trigonal SiC₃ [P31m] by PET-OMAD-S (machine-learned potential) → volume per atom 8.0 Å³/atom
orthorhombic Mg₃TaN₃ [Cmcm], under biaxial strain of +2% in the (100) plane by DFT (r2SCAN) → strain energy Es 3.476 meV per atom, ⟨σ∥⟩ (tension positive) 1.855 GPa
tetragonal CaCuNiGa₂ [I4̄m2] by HSEsol → DOS near EF (about ±0.2 eV) 0.373 states/eV per atom
tetragonal AuPd₂In₃ [P4/mmm] by PET-MAD-S 1.6 (machine-learned potential) → frequency of the lowest Γ-point optical mode (negative values denote imaginary frequencies) 42.17 cm^-1
monoclinic Pb₂Zn₃CdO₆ [C2] by GW (G0W0@PBEsol) → computed band gap Eg 2.15 eV
cubic Sr₃PBr₃ [Pm3̄m] by hybrid DFT (HSE06) → frequency of the lowest Γ-point optical mode (negative values denote imaginary frequencies) 32.37 cm^-1
tetragonal HfZr₂Pd [P4/mmm] by BEEF-vdW (remark: without LO-TO splitting) → ω_max(Γ) 182 cm^-1
Ga3AlN3As [Pm], -2.4% biaxial strain in the (001) plane by DFT (r2SCAN) (remark: without LO-TO splitting) → ω_max(Γ) 670 cm^-1
cubic WRu₂Li [Fm3̄m] by DFT (r2SCAN) → volume per atom 13.5 Å³/atom
B8 AlAs, uniaxial [0001] strain of +2% by DFT-PBEsol → DOS near EF (about ±0.2 eV) 0.237 states/eV per atom, mean Fermi speed 6.076 10⁵ m/s, longitudinal stress in uniaxial tension (+) or compression (−) 2.323 GPa
monoclinic LiHg₂TlTe₂Se₂ [C2] by DFT (r2SCAN) → enthalpy of formation -0.43 eV per atom
rhombohedral C₃Si₁₁ [R3m] by AM05 (remark: doubtful: it includes the strain energy of another functional's geometry) → enthalpy of formation 0.29 eV per atom
monoclinic CdHg₂In₃Sb₃S₃ [Cm] by hybrid DFT (HSE06) → computed minimum vertical band gap 0.360 eV
monoclinic Pb₃Ge₂HgTe₆ [C2/m] by vdW-DF-cx (remark: doubtful: it includes the strain energy of another functional's geometry) → enthalpy of formation -0.20 eV per atom
orthorhombic Li₂AcBSe₂S₂ [Fmm2] by PET-OMat-S+D3(BJ) (machine-learned potential) → K0 63 GPa
tetragonal FeSn₂ [I4/mcm] by hybrid DFT (HSE06) (remark: not the ground state) → computed band gap Eg 0.00 eV